Au2AgSn (P-6m2)
functional: DFT (LDA)
cell volume per atom: 20.6 Å^3/atom